Calculated properties

Formula & Symmetry & System & measured & Functional & Remark & Ionization potential [eV] \\
\hline
Ga3In3SeS2Te3 & - & ultrathin sheet & - & PBE & doubtful & 4.64 \\
lithium nitride hydride (Li4NH) & #88 & (110) surface plane, film thickness 8.5 Å & - & LAK & - & 3.58 \\
rock-salt BaSe & Fm-3m & (001) surface, 6.7 Å film & BaSe (cubic, Fm-3m): ionisation energy = 4.7 eV (298 K, photoelectric threshold) & r²SCAN+D3(BJ) & - & 4.35 \\
zincblende aluminum monophosphide(110) surface & - & film thickness 3.9 Å & - & PBE & - & 6.05 \\